Simulation summary

Compound; Space group; Case; Theory; Result; measured
LuHfTaO₆; No. 44; -; DFT (r2SCAN); total magnetic moment per atom 0.00 Bohr magnetons per atom; -
SrBeP₄O₁₂; No. 5; -; hybrid DFT (HSE06); calculated band gap Eg 6.54 eV; -
Ta₂Co₂NiSi; No. 63; -; DFT (r2SCAN); formation energy per atom -0.43 eV atom⁻¹; -
LiPdCuAu; No. 129; without spin polarization; DFT (r2SCAN); "G 38 GPa; modulus of elasticity 99 GPa"; -
Ac₂AgCd; No. 225; -; PBEsol with the coupling to phonons; Sommerfeld coefficient 24.16 mJ/(mol K²); -
BaAg₂As₄; No. 139; -; r2SCAN+rVV10; "crystal density 5.99 g/cm³; energy above the convex hull of competing phases 192 meV atom⁻¹; E_coh per atom 3.24 eV atom⁻¹; Fermi-level density of states 0.29 per eV per atom"; -
La2Th4Pb2C; I4/mmm; -; r2SCAN+rVV10; B0 60 GPa; -
RbYTe₂; No. 194; -; DFT (PBE); total magnetic moment per atom 0.00 Bohr magnetons per atom; -
LaIrSi3; I4mm; -; DFT (PBE); calculated band gap Eg 0.00 eV; band gap 0 eV (a metal, no gap)
IrOs2O6; P42/mnm; -; DFT (r2SCAN); formation energy per atom -1.04 eV atom⁻¹; -
Fe₂NiSi₂; No. 12; -; DFT (r2SCAN); "largest atomic magnetic moment 2.85 Bohr magnetons; saturation magnetization 0.00 T; absolute spin polarisation at the Fermi level 0.0 %; min(E_non-FM) − EFM -26 meV per magnetic atom"; -
PbMnF₆; No. 166; -; r2SCAN+U; formation energy per atom -2.61 eV atom⁻¹; -
Cs₂Mg(CO₃)₂; No. 166; -; r2SCAN+rVV10; "crystal density 4.16 g/cm³; energy above the convex hull of competing phases 48 meV atom⁻¹; E_coh per atom 5.30 eV atom⁻¹"; -
CsMnCl3; R-3m; -; r2SCAN+U+rVV10; total magnetic moment per atom 0.00 Bohr magnetons per atom; -
Rh₂BiSb; No. 11; -; DFT (r2SCAN); B0 126 GPa; -
Rb2PbMo2O8; R-3m; -; DFT (r2SCAN); total magnetic moment per atom 0.00 Bohr magnetons per atom; -